Computed values

Calculations on a wurtzite Al0.67Sc0.33N(0001) capacitor with short-circuited Pt(111) electrodes (8 cation planes thick, ordered alloy with zigzag chains of the rarer cation, at -2% biaxial strain, fcc Pt strained to fit the film, abrupt single-domain model, at the interface that the polarization points away from) with r²SCAN+rVV10 (remark: not checked against measurements) yield a distance from the film's outermost cations to the electrode's first plane of 2.62 Å, a buckling of the electrode's first plane of 0.39 Å, a Bader charge of the nearer half of the electrode of 0.91 e/nm², a mean Bader charge of the film's outermost N of -1.80 e and a greatest height of the film's N beyond its outermost cations of 0.55 Å.
With r²SCAN+rVV10, we obtain for a polar orthorhombic Hf0.5Zr0.5O2(001) thin film (space group Pca2_1) with silicon-terminated CoSi2(001) top and bottom electrodes shorted together (10 cation planes thick, ordered alloy, fluorite-type CoSi2 strained to fit the film, abrupt single-domain model, polarization counted from cubic fluorite, at the interface that the polarization points away from) (remark: not checked against measurements; the electrode is strained by up to 5.1%) a distance from the film's outermost cations to the electrode's first plane of 2.85 Å, a buckling of the electrode's first plane of 0.10 Å, a Bader charge of the nearer half of the electrode of 4.20 e/nm², a mean Bader charge of the film's outermost O of -1.50 e and a greatest height of the film's O beyond its outermost cations of 1.22 Å.
Calculations on tetragonal (P4mm) BaTiO3(001) sandwiched between RuO2-terminated SrRuO3(001) electrodes under short-circuit conditions (17 cation planes thick, ending in BaO, cubic perovskite SrRuO3 strained to fit the film, abrupt single-domain model, at the interface that the polarization points away from) with r²SCAN+rVV10 (remark: not checked against measurements) yield a distance from the film's outermost cations to the electrode's first plane of 2.06 Å, a buckling of the electrode's first plane of 0.09 Å, a Bader charge of the nearer half of the electrode of -1.10 e/nm², a mean Bader charge of the film's outermost O of -1.17 e and a greatest height of the film's O beyond its outermost cations of 0.03 Å.
Calculations on the IrO2/AlN/IrO2 stack in short circuit ((0001)-oriented wurtzite film, O-terminated (101) electrodes) (8 cation planes thick, rutile IrO2 strained to fit the film, single domain, at the interface that the polarization points away from) with r²SCAN+rVV10 (remark: not checked against measurements; an electrode reconstructed; an interface reacted) yield a distance from the film's outermost cations to the electrode's first plane of 1.16 Å, a buckling of the electrode's first plane of 2.11 Å, a Bader charge of the nearer half of the electrode of -4.81 e/nm², a mean Bader charge of the film's outermost N of -1.49 e and a greatest height of the film's N beyond its outermost cations of 2.01 Å.
Calculations on a shorted capacitor of tetragonal (P4mm) BaTiO3 (001) between Pt(001) electrodes (17 cation planes thick, ending in BaO, at -3% biaxial strain, fcc Pt strained to fit the film, single domain, at the interface that the polarization points toward) with r²SCAN+rVV10 (remark: not checked against measurements; an interface reacted) yield a distance from the film's outermost cations to the electrode's first plane of 3.09 Å, a buckling of the electrode's first plane of 0.03 Å, a Bader charge of the nearer half of the electrode of -2.44 e/nm², a mean Bader charge of the film's outermost O of -1.25 e and a greatest height of the film's O beyond its outermost cations of -0.34 Å.
Calculations on a ferroelectric o-phase (Pca21) Hf0.5Zr0.5O2 (111) layer between two grounded Ru (0001) contacts (6 cation planes thick, ordered alloy, hcp Ru strained to fit the film, abrupt single-domain model, polarization counted from cubic fluorite, with 1/2 O added and 1/2 H added for each outermost cation at its top interface, polarized away from the top interface, at the interface that the polarization points away from) with r²SCAN+rVV10 (remark: not checked against measurements) yield a distance from the film's outermost cations to the electrode's first plane of 3.46 Å, a buckling of the electrode's first plane of 0.30 Å, a Bader charge of the nearer half of the electrode of 4.44 e/nm², a mean Bader charge of the film's outermost H of 0.21 e, a mean Bader charge of the film's outermost O of -1.21 e and a greatest height of the film's H beyond its outermost cations of 2.41 Å.